compound; space group; method; result
monoclinic CaFe₂O₂S₂; C2/c; DFT (r2SCAN); "density ρ 3.07 g/cm³; formation energy ΔE_cp relative to the most competing phases 26 meV per atom; cohesion energy 4.89 eV atom⁻¹"
cubic IrGa; P2₁3; DFT (PBE); magnetic moment 0.00 μ_B/atom
monoclinic TlNbCl₆; C2/c; DFT (PBE); average volume per atom 33.4 A^3/atom
orthorhombic Mg₃SiS₄Br₂; Pnma; hybrid DFT (HSE06); calculated direct band gap 4.90 eV
Co2AlO4; Imma; r2SCAN+U; E_form -2.07 eV atom⁻¹
orthorhombic MnIrGe; Pnma; DFT (r2SCAN); "highest magnetic moment on any atom 3.96 Bohr magnetons; volume magnetization μ_0M 1.02 T; modulus of the electron spin polarization P(E_F) 37 %; ferromagnetic stabilization energy relative to the lowest competing magnetic order 56 meV per magnetic atom"
tetragonal HgAl₂Se₄; I4̄2m; HSEsol; calculated energy band gap 2.26 eV
orthorhombic LaNiGa₂; Cmcm; r2SCAN+rVV10; B_0 94 GPa